r2SCAN ΔSCF on r2SCAN+rVV10 geometries predicts that a surface Hf atom (bonded to 6 O, and to Cl of the adsorbate; 3.3 Å below the adsorbate-free surface's top heavy atom) beside intact adsorbed AlCl3 on amorphous HfO$_{2}$ with a surface OH density of 6.7 nm⁻² (0.84 nm⁻² coverage) (remark: its lab check passed, but had no case like this; one small patch, and a learned potential made the glass; its calibration, in a metal, may not carry over; a bond of the surface opens; less sure for a transition metal in a compound) has a Hf 4f7/2 core-level binding energy (CLBE, from the surface's pre-adsorption vacuum level, aligned to one measured peak) of 20.86 eV.
r2SCAN ΔSCF on r2SCAN+rVV10 geometries predicts that a Hf atom (in Cl3Hf; bonded to 3 Cl, and to 2 O of the surface) of the adsorbed product of the step O-H* + HfCl4 → O-HfCl3* + HCl on hydroxylated wurtzite ZnO(0001), with 5.6 bridging OH per nm² (coverage 0.92 per nm²) (remark: its lab check passed, but had no case like this; the slab has an unscreened polarization field; the slab's own field lowers the top's lines by roughly 0.2 eV against the substrate's; its calibration, in a metal, may not carry over; the product may have lower forms; less sure for a transition metal in a compound) has a Hf 4f7/2 core-level binding energy (CLBE, from the surface's pre-adsorption vacuum level, aligned to one measured peak) of 19.33 eV.
PBEsol ΔSCF on r2SCAN+rVV10 geometries predicts that a Hf atom (in Cl2HHfO2; bonded to 2 O and 2 Cl, and to 2 O of the surface) of the adsorbed product of the step O-HfCl3* + H2O2 → O-HfCl2(OOH)* + HCl (earlier: HfCl4 binds at O-H and loses Cl as HCl) on low-cristobalite SiO$_{2}$ (101) facet terminated by single silanols at 4.9/nm² (0.61 nm⁻² coverage) (remark: its lab check passed, but had no case like this; its calibration, in a metal, may not carry over; the product may have lower forms; less sure for a transition metal in a compound) has a Hf 4f7/2 core-level binding energy (CLBE, from the surface's pre-adsorption vacuum level, aligned to one measured peak) of 22.79 eV.
HSE06 ΔSCF on r2SCAN+rVV10 geometries predicts that a Hf atom (bonded to 4 Cl, and to 2 O of the surface) of intact adsorbed HfCl4 on bare amorphous Al2O3 (coverage 0.90 per nm²) (remark: its lab check passed, but had no case like this; one small patch, and a learned potential made the glass; its calibration, in a metal, may not carry over; at best metastable, as a reacted form is lower; less sure for a transition metal in a compound) has a Hf 4f7/2 core-level binding energy (CLBE, from the surface's pre-adsorption vacuum level, aligned to one measured peak) of 23.27 eV.
PBEsol ΔSCF on r2SCAN+rVV10 geometries gives a Hf atom (in C4H12HfO4; bonded to 4 O, and to Ge of the surface) of reacted Hf(OMe)4 (inserted into a surface Ge-Si bond) on H-terminated Si$_{0.5}$Ge$_{0.5}$(100)-(2×1) (one H per dimer atom) (0.82 nm⁻² coverage) (remark: its lab check passed, but had no case like this; one random arrangement of the alloy; its calibration, in a metal, may not carry over; other products may be lower; less sure for a transition metal in a compound) a Hf 4f7/2 core-level binding energy (CLBE, from the surface's pre-adsorption vacuum level, aligned to one measured peak) of 20.51 eV.
PBEsol ΔSCF on r2SCAN+rVV10 geometries gives a Hf atom (in C6H18HfN3; bonded to 3 N, and to 3 O of the surface) of the adsorbed product of the step Hf(NMe2)4 → Hf(NMe2)3* + NMe2* on clean ($\bar{1}$11) face of ZrO$_{2}$ in the monoclinic phase (0.75 nm⁻² coverage) (remark: its lab check passed, but had no case like this; its calibration, in a metal, may not carry over; the product may have lower forms; less sure for a transition metal in a compound) a Hf 4f7/2 core-level binding energy (CLBE, from the surface's pre-adsorption vacuum level, aligned to one measured peak) of 20.62 eV.
RPBE ΔSCF on r2SCAN+rVV10 geometries gives a Hf atom (in C11H13Hf; bonded to H and 11 C, and to 3 Mo of the surface) of reacted HfCp2Me2 (split into C11H13Hf (on Mo) and CH3 (on Mo)) on clean Mo(110) surface (0.89 nm⁻² coverage) (remark: its lab check passed, but had no case like this; its calibration, in a metal, may not carry over; other products may be lower; less sure for a transition metal in a compound) a BE(Hf 4f7/2) relative to the Fermi edge with single-line experimental calibration of 15.33 eV.
r2SCAN ΔSCF on r2SCAN+rVV10 geometries predicts that a Hf atom (bonded to 4 Br, and to N of the surface) of intact adsorbed HfBr4 on clean TiN(100) surface (0.86 nm⁻² coverage) (remark: its lab check passed, but had no case like this; its calibration, in a metal, may not carry over; less sure for a transition metal in a compound) has a BE(Hf 4f7/2) relative to the Fermi edge with single-line experimental calibration of 15.95 eV.
HSE06 ΔSCF on r2SCAN+rVV10 geometries predicts that a Hf atom (in C2H10HfN3; bonded to 3 N, and to 3 N of the surface) of the adsorbed product of the step N-Hf(NH2)(NMe2)2* + NH3 → N-Hf(NH2)2(NMe2)* + HNMe2 (earlier: Hf(NMe2)4 binds at N-H and loses NMe2 as HNMe2, then NH3 replaces the grafted group's NMe2 with NH2, releasing HNMe2) on β-Si$_{3}$N$_{4}$ (0001) with surface densities of 6.0 nm⁻² for NH$_{2}$ and 6.0 nm⁻² for NH (0.67 nm⁻² coverage) (remark: its lab check passed, but had no case like this; its calibration, in a metal, may not carry over; the product may have lower forms; less sure for a transition metal in a compound) has a Hf 4f7/2 core-level binding energy (CLBE, from the surface's pre-adsorption vacuum level, aligned to one measured peak) of 19.15 eV.
r2SCAN ΔSCF on r2SCAN+rVV10 geometries predicts that a Hf atom (in C9H24HfN3; bonded to 3 N, and to 3 O of the surface) of the adsorbed product of the step O-H* + Hf(NEtMe)4 → O-Hf(NEtMe)3* + HNEtMe on hydroxylated β-Ga2O3(010), with 5.8 terminal OH and 5.8 bridging OH per nm² (coverage 0.73 per nm²) (remark: its lab check passed, but had no case like this; its calibration, in a metal, may not carry over; the product may have lower forms; less sure for a transition metal in a compound) has a Hf 4f7/2 core-level binding energy (CLBE, from the surface's pre-adsorption vacuum level, aligned to one measured peak) of 20.01 eV.
PBEsol ΔSCF on r2SCAN+rVV10 geometries gives a Hf atom (bonded to 4 Cl, and to 2 O of the surface) of intact adsorbed HfCl4 on Si(100)-(2×1):H,OH with one of each on every dimer and all OH along the same edge of the row (0.85 nm⁻² coverage) (remark: its lab check passed, but had no case like this; its calibration, in a metal, may not carry over; less sure, as electrons probably drifted into a level that the hole pulls down; less sure for a transition metal in a compound) a Hf 4f7/2 core-level binding energy (CLBE, from the surface's pre-adsorption vacuum level, aligned to one measured peak) of 21.32 eV.
r2SCAN ΔSCF on r2SCAN+rVV10 geometries predicts that a Hf atom (bonded to 4 N, and to O of the surface) of intact adsorbed Hf(NMe2)4 on amorphous InGaZnO$_{4}$ with a surface OH density of 6.9 nm⁻² (0.86 nm⁻² coverage) (remark: its lab check passed, but had no case like this; one small patch, and a learned potential made the glass; the surface is metastable, as it has a lower form; its calibration, in a metal, may not carry over; less sure for a transition metal in a compound) has a Hf 4f7/2 core-level binding energy (CLBE, from the surface's pre-adsorption vacuum level, aligned to one measured peak) of 20.23 eV.
RPBE ΔSCF on r2SCAN+rVV10 geometries predicts that a Hf atom (bonded to 4 N) of intact adsorbed Hf(NMe2)4 on clean W(110) surface (0.88 nm⁻² coverage) (remark: its lab check passed, but had no case like this; its calibration, in a metal, may not carry over; at best metastable, as a reacted form is lower; less sure for a transition metal in a compound) has a BE(Hf 4f7/2) relative to the Fermi edge with single-line experimental calibration of 14.94 eV.
r2SCAN ΔSCF on r2SCAN+rVV10 geometries gives a Hf atom (bonded to 4 Cl, and to Ge of the surface) of intact adsorbed HfCl4 on bare Ge(100) slab with p(2×2) dimer buckling (0.78 nm⁻² coverage) (remark: its lab check passed, but had no case like this; its calibration, in a metal, may not carry over; less sure, as electrons probably drifted into a level that the hole pulls down; less sure for a transition metal in a compound) a Hf 4f7/2 core-level binding energy (CLBE, from the surface's pre-adsorption vacuum level, aligned to one measured peak) of 21.46 eV.